Calculated properties

Calculations on a (101)-oriented surface of CaZnSbF (P4/nmm, tetragonal) (outermost layer Sb, subsurface ZnF, from the bulk band edges) with hybrid DFT (HSE06) yield an electron affinity of 3.6 eV. With hybrid DFT (HSE06), we obtain for S on N's site next to S on N's site in wurtzite GaN (P63mc) a net spin moment (charge +2) of 0 μB. With r2SCAN with HSE06 band edges, we obtain for a Ga-on-Mg antisite defect in AgMg2GaS4 (I-42m, tetragonal) (at the chemical potential limit most favorable to the defect) a formation energy with Fermi level at valence band top (charge +1) of -1.45 eV and a formation energy with Fermi level at valence band top (charge -1) of 4.34 eV. Calculations on a (110)-oriented surface of Cs3CdCl5 (I4/mcm, tetragonal) (outermost layer a half-occupied layer of Cs2Cl2, subsurface CsCl2, from the bulk band edges) with r2SCAN+rVV10 yield an ionization energy of 6.3 eV.